Simulation summary

| Formula | Space group | System | Functional | Remark | Surface energy [J/m2] |
|---|---|---|---|---|---|
| InGaN2 | P3m1 | (11-20) surface, 8.4 Å film | r2SCAN+D4 | doubtful: it includes the strain energy of another functional's geometry | 1.64 |